## ScMgNb [P4/nmm]
DFT (r2SCAN) results
L*: 82
a*: 3
b* value: 5
C* (CIELAB color): 6

## Ni2RhGe [Fmmm]
DFT (r2SCAN) results
L*: 83
a*: -1
b* value: 3
C* (CIELAB color): 3

## Ag3IrBr8 [R-3m]
r2SCAN+rVV10 results
L*: 40
a*: -2
b* value: -3
C* (CIELAB color): 4

## Sc3Ni6Zn2 [Im-3m]
DFT (r2SCAN) results
L*: 84
a*: 5
b* value: 0.00
C* (CIELAB color): 5

## SrTiPd2 [P4/mmm]
DFT (r2SCAN) results
L*: 77
a*: 5
b* value: 16
C* (CIELAB color): 17

## SrNi2P4 [I4/mmm]
DFT (r2SCAN) results
L*: 70
a*: 2
b* value: 4
C* (CIELAB color): 4

## Zr5Ga2Bi [I4/mcm]
DFT (r2SCAN) results
L*: 71
a*: 2
b* value: 1
C* (CIELAB color): 2

## TiNiPd [C2/m]
DFT (r2SCAN) results
L*: 77
a*: 1
b* value: -5
C* (CIELAB color): 5